Task: estimate the DD-r2SCANH result for neutral V_In (next to 3 As and 1 P) in monoclinic ordered In0.5Ga0.5P0.25As0.75 [No. 6] (periodic cell with 32 atoms) (remark: doubtful).
Answer: M_tot per cell 0.249 μ_B and largest atomic spin magnetic moment 0.013 μ_B

Q: What does AM05 give for Bi substituting for W (5-fold site) in La2W2O9 [P-1] (1 in 4)?
A: The M_tot per cell is 0.999 μ_B and the largest atomic spin magnetic moment is 0.430 μ_B.

Q: What does optPBE-vdW give for C_O (site 1 of 4) in orthorhombic O7Sn2Sr3 [No. 63] (1 of 14 replaced)?
A: The M_tot per cell is 2 μ_B and the largest atomic spin magnetic moment is 0.796 μ_B.

Q: What does PBEsol give for neutral V_Ga in monoclinic GaLa2NiO6 [No. 12] (periodic cell with 40 atoms) (remark: doubtful: the moment doesn't fit the electron count, so bands are partly filled on this k-mesh)?
A: The M_tot per cell is 0.778 μ_B and the largest atomic spin magnetic moment is 0.146 μ_B.

Task: estimate the PBEsol+U result for Cu_Mg (4-fold site) in hexagonal Ge3Mg2O8 [No. 186] (1 of 4 replaced).
Answer: M_tot per cell 0.998 μ_B and largest atomic spin magnetic moment 0.571 μ_B

Task: estimate the r2SCAN result for neutral V_Ca in cubic perovskite CaCsH3 (periodic cell with 40 atoms).
Answer: M_tot per cell 2 μ_B and largest atomic spin magnetic moment 0.128 μ_B

Q: What does r2SCAN give for As substituting for Se in BeCu2SiSe4 [I-42m] (5% As)?
A: The M_tot per cell is 0.922 μ_B and the largest atomic spin magnetic moment is 0.135 μ_B.

Task: estimate the PBEsol result for neutral V_Lu in scheelite LuO4P (periodic cell with 24 atoms).
Answer: M_tot per cell 3 μ_B and largest atomic spin magnetic moment 0.292 μ_B

Task: estimate the r2SCAN+D3(BJ) result for Cd substituting for In in InGaP2 [R-3m] (1 in 8) (remark: doubtful: the moment doesn't fit the electron count, so bands are partly filled on this k-mesh).
Answer: M_tot per cell 0.519 μ_B and largest atomic spin magnetic moment 0.049 μ_B

Task: estimate the HSE03 result for Ru_V in O2V(R) (doped with 25% ruthenium) (remark: doubtful).
Answer: M_tot per cell 1 μ_B and largest atomic spin magnetic moment 1.488 μ_B

Task: estimate the TM result for a neutral P-on-S antisite in CaPS3 [R-3] (40-atom cell).
Answer: M_tot per cell 1 μ_B and largest atomic spin magnetic moment 0.322 μ_B

Task: estimate the r2SCAN+rVV10 result for Sc_Ba in rhombohedral Ba2LaO6Ta [No. 148] (1 of 8 replaced).
Answer: M_tot per cell 1 μ_B and largest atomic spin magnetic moment 0.320 μ_B

Task: estimate the r2SCAN+D3(BJ) result for vanadium at the aluminum position in orthorhombic Al2MgO4 [No. 63] (1 of 12 replaced).
Answer: M_tot per cell 2 μ_B and largest atomic spin magnetic moment 1.571 μ_B

Task: estimate the TASK result for Sb substituting for Se in RbLiZnSe2 [I-4m2] (1 in 18).
Answer: M_tot per cell 1 μ_B and largest atomic spin magnetic moment 0.329 μ_B

Task: estimate the LDA result for Sn_Fe in monoclinic FeO3Rb3 [No. 12] (1 of 6 replaced).
Answer: M_tot per cell 4 μ_B and largest atomic spin magnetic moment 3.785 μ_B

Task: estimate the PBEsol+U result for Cl substituting for O (4-fold site) in BaTiAs2O8 [P-3] (1 in 24).
Answer: M_tot per cell 1 μ_B and largest atomic spin magnetic moment 0.279 μ_B